Calculated properties

crystal	symmetry	functional	result
ZrNi5Sb	P4/mmm	DFT (r2SCAN)	C11 191 GPa; C12 140 GPa; C13 132 GPa; C33 217 GPa; C44 48.3 GPa; C66 79.4 GPa
CuSb(PO$_{4}$)$_{2}$	No. 11	DFT (r2SCAN)	C46 9.7 GPa